1. rock-salt PbSe (Fm-3m): HSE06 with spin-orbit coupling excess of the least direct gap over the band gap by HSE06 with spin-orbit coupling 0.00 eV, narrowing of HSE06's band gap by spin-orbit coupling 0.57 eV